PBEsol run on GeTaCSn [P3m1] finished: density of states within about 0.2 eV of the Fermi level = 0.647 states/eV per atom
r²SCAN+D4 run on BiS2 [P6_3/mmc] finished: density of states within about 0.2 eV of the Fermi level = 0.851 states/eV per atom, energy relative to the C2/m structure = 429.7 meV/atom
r2SCAN run on L11 CuPt [R-3m], pressurized to 12 GPa finished: density of states within about 0.2 eV of the Fermi level = 0.368 states/eV per atom, mean Fermi velocity = 8.364 10⁵ m/s, enthalpy relative to the CsCl type structure = -49.56 meV/atom
LDA run on CFeO2Sr [P4/mmm], uniaxial [001] strain of +1.5% finished: density of states within about 0.2 eV of the Fermi level = 0.435 states/eV per atom, spin polarisation near the Fermi level = -12.04 %, largest spin moment on one atom = 1.900 μB